Computed values

Within MS2, ScPtNiSn [F-43m, No. 216] is found to have an energy of formation of -0.75 eV per atom.